rev-vdW-DF2 run on reaction HI* → H* + I* on Ru(0001) precovered with 3.1 Me-amd per nm², 1.59 nm² cell, Me-amd: N,N'-dimethylacetamidinate (remark: this method missed its lab check on clean surfaces' barriers; the clean surface's value is doubtful; the saddle is mainly another motion than the bond's breaking; it binds differently on the clean surface; the clean surface's cell may differ in width) finished: difference in gas-referenced transition-state energy between the covered and clean surfaces (covered − clean) = 0.70 eV
rev-vdW-DF2 run on decomposition of HI* to H* and I* on the (111) surface of NiSi₂, Si-terminated and precovered with 6.9 I per nm², simulation cell of 1.15 nm² in the surface plane (remark: this method missed its lab check on clean surfaces' barriers; the clean surface's value is doubtful) finished: difference in gas-referenced transition-state energy between the covered and clean surfaces (covered − clean) = 0.29 eV